| compound | symmetry | theory | mean distance from the Lu site to its 6 nearest neighbours [Å] |
|---|---|---|---|
| monoclinic LuBi3Mo4N12 | C2 | hybrid DFT (HSE06) | 2.363 |
| monoclinic Lu2In2SeS5 | Cm | HSE06+D3 | 2.718 |
| monoclinic LuIBr | P21/m | rVV10 | 2.944 |